First-principles data

r2SCAN run on Sc2HfAs3 (I4/mmm) finished: DOS at EF = 0.25 per eV per atom
r2SCAN run on Fe2RhIr intermetallic (P4/mmm, #123) finished: DOS at EF = 0.25 per eV per atom
r2SCAN run on HoPdGa intermetallic (Pnma, #62) finished: DOS at EF = 0.53 per eV per atom
r2SCAN run on Mg3Pd2Ga4 intermetallic (C2/m, #12) finished: DOS at EF = 0.24 per eV per atom
r2SCAN run on Pd9Pt2Bi (P4/mmm) finished: DOS at EF = 1.00 per eV per atom
r2SCAN+rVV10 run on La4GaAsSe2 (P2/m, #10) finished: DOS at EF = 0.29 per eV per atom
r2SCAN run on CoNi3Pt12 intermetallic (P4/mmm, #123) finished: DOS at EF = 1.16 per eV per atom
r2SCAN run on Ca2Pd3Al4Si (P-4m2) finished: DOS at EF = 0.42 per eV per atom
r2SCAN run on CaNi2SiAs (I4mm, #107) finished: DOS at EF = 0.61 per eV per atom
r2SCAN+U run on CsCo2P6O18 (C2/m, #12) finished: DOS at EF = 0.21 per eV per atom
r2SCAN run on Mg4NiPd2 intermetallic (R-3m, #166) finished: DOS at EF = 0.43 per eV per atom
r2SCAN run on lanthanum palladium phosphide LaPdP (P6_3/mmc, #194) finished: DOS at EF = 0.16 per eV per atom
r2SCAN run on barium palladium germanide BaPd4Ge (C2/m, #12) finished: DOS at EF = 0.48 per eV per atom
r2SCAN+rVV10 run on AuCH5SBr3 (P1) finished: DOS at EF = 0.045 per eV per atom
r2SCAN run on lanthanum gallium germanide La4GaGe3 (Pmm2, #25) finished: DOS at EF = 0.46 per eV per atom
r2SCAN run on La6CoRuIn2 intermetallic (Fm-3m, #225) finished: DOS at EF = 0.91 per eV per atom